First-principles data

1. tetragonal BaRu₂P₂ [#139]: SevenNet-0 (machine-learned potential) formation energy per atom -0.97 eV/atom
2. rhombohedral PbFe₃Mn₄O₁₂ [#148]: PBE+U formation energy per atom -1.70 eV/atom
3. rhombohedral ScAlO₃ [#167]: DFT (r2SCAN) formation energy per atom -3.48 eV/atom
4. ZrTi2Nb2N5 [R3m]: PET-OMAD-S (machine-learned potential) formation energy per atom -1.63 eV/atom
5. rhombohedral AlPSe₃ [#148]: DFT (LDA) (remark: doubtful: it includes the strain energy of another functional's geometry) formation energy per atom -0.33 eV/atom
6. trigonal ordered In₀.₃₇₅Ga₀.₅Al₀.₁₂₅Se [#156]: PET-OMat-S+D3(BJ) (machine-learned potential) formation energy per atom -0.53 eV/atom
7. orthorhombic SrPb₂Zr₃O₉ [#38]: MACE-MPA-0 (machine-learned potential) formation energy per atom -2.85 eV/atom
8. GdSc3O6 [Cm]: MACE-MPA-0 (machine-learned potential) formation energy per atom -3.55 eV/atom
9. ZrSnS2Se2, sheet: MACE-MPA-0 (machine-learned potential) formation energy per atom -0.86 eV/atom
10. AuSi2Sb2 [C2/c]: DFT (r2SCAN) (remark: doubtful: it includes the strain energy of another functional's geometry) formation energy per atom 0.20 eV/atom
11. TaTiRe2 [P2/m]: PET-MAD-S 1.6 (machine-learned potential) formation energy per atom -0.31 eV/atom
12. cubic Ta₃Ni₃B [#227]: DFT-PBE formation energy per atom -0.31 eV/atom
13. orthorhombic BiTaO₄ [#36]: DFT-PBE formation energy per atom -2.24 eV/atom
14. orthorhombic MnHg₂Pb₂ [#69]: DFT-PBE (remark: doubtful: it includes the strain energy of another functional's geometry) formation energy per atom 0.23 eV/atom
15. rhombohedral Cd₂WGeO₆ [#146]: DFT (LDA) formation energy per atom -1.93 eV/atom
16. monoclinic ordered W₀.₅Mo₀.₅O₃ [#4]: DFT-PBE (remark: doubtful: it includes the strain energy of another functional's geometry) formation energy per atom -2.05 eV/atom
17. tetragonal Cu₂ZnSnO₄ [#99]: PBE+D3(BJ) formation energy per atom -0.73 eV/atom
18. hexagonal Li₂Pd [#191]: DFT-PBEsol formation energy per atom -0.33 eV/atom
19. cubic Ca₂AgO₆I [#225]: DFT (r2SCAN) (remark: doubtful: it includes the strain energy of another functional's geometry) formation energy per atom -1.49 eV/atom
20. tetragonal PdNiAl₄ [#123]: SCAN (remark: doubtful: it includes the strain energy of another functional's geometry) formation energy per atom -0.53 eV/atom
21. trigonal ordered Sn₀.₁₂₅Ge₀.₈₇₅ [#156]: rSCAN (remark: doubtful: it includes the strain energy of another functional's geometry) formation energy per atom 0.04 eV/atom
22. LaAgNi [P-6m2]: DFT (LDA) (remark: doubtful: it includes the strain energy of another functional's geometry) formation energy per atom -0.13 eV/atom
23. Pb2SnHf3O9 [P-3m1]: SevenNet-0 (machine-learned potential) formation energy per atom -2.54 eV/atom
24. cubic MoRuSi [#216]: DFT (LDA) formation energy per atom -0.24 eV/atom
25. BaSrZr2O6 [Amm2]: DFT (r2SCAN) formation energy per atom -3.57 eV/atom
26. orthorhombic CuPH₄ [#65]: MACE-MPA-0 (machine-learned potential) (remark: doubtful: it includes the strain energy of another functional's geometry) formation energy per atom 0.40 eV/atom
27. orthorhombic FeCoPtNi [#47]: PW91 formation energy per atom -0.16 eV/atom
28. trigonal Nb₆CN₂ [#149]: DFT (r2SCAN) (remark: doubtful: it includes the strain energy of another functional's geometry) formation energy per atom -0.95 eV/atom
29. orthorhombic PdNi₂C₂ [#63]: DFT-PBE formation energy per atom 0.46 eV/atom
30. orthorhombic InBN₂ [#51]: rVV10 formation energy per atom 0.04 eV/atom
31. orthorhombic CrMoN₂ [#25]: RPBE formation energy per atom -0.39 eV/atom
32. TaHf5 [P-62m]: rSCAN (remark: doubtful: it includes the strain energy of another functional's geometry) formation energy per atom 0.09 eV/atom